First-principles data

compound; system; theory; remark; result
Langmuir–Hinshelwood reaction of H2O* with O* giving 2 OH* on Al/Co-terminated CoAl(110); -; harmonic transition-state theory on r2SCAN+rVV10//rev-vdW-DF2; "the same calculation in rev-vdW-DF2 missed its lab check on barriers; the slab's lower magnetic state isn't used"; 300 °C reverse rate constant per site at unit coverages, log10(k/s⁻¹) 6.9
InMe3 adsorbed on hydroxylated hexagonal La2O3(0001), with 10.0 OH per nm²; molecular adsorbate, areal density 0.83 nm⁻²; HSE06-D3//r2SCAN+rVV10; "not checked against measurements; one of several forms of this termination; the surface is metastable, as it has a lower form; a bond of the surface opens"; adsorption energy (negative if bound) -1.75 eV
the reaction Si2H6* + Cl* → SiH3SiH2* + HCl* on Si-terminated NiSi2(111); -; r2SCAN+rVV10//rev-vdW-DF2; the same calculation in rev-vdW-DF2 missed its lab check; Ea relative to separately adsorbed reactants 1.47 eV
amorphous SiO2 with 4.1 OH per nm²; reaction CF3C2H4SH → C3H4F3S* + H* (by S-H scission, opening one of the surface's Si-O bonds), 1.45 nm² cell, gas at 10 Pa; transition-state theory on rev-vdW-DF2//r2SCAN+rVV10; "this method missed its lab check on sticking probabilities; a lower path may exist; one patch of a glass that a learned potential made; the slab has a lower form; with estimated vibrations"; log10(k/s⁻¹) from the adsorbed state at 250 °C -1.7